Simulation summary

With DD-PBE0 on HSE06 geometries, we obtain for Au incorporated on the Ga sublattice in GaAs (charge 0, spin 1, about C3v symmetry, nucleus: As with 4 Ga at 2.45 Å, 6.26 Å from the atom with the most spin, mean of 3 alike) (remark: the ground state is unsure; sensitive to the k-mesh; the isotropic part lacks core polarization) a ⁷⁵As isotropic hyperfine coupling constant a_iso of 4.79 MHz and a ⁷⁵As dipolar hyperfine coupling A_dip (A∥ = A_iso + 2A_dip) of 4.28 MHz.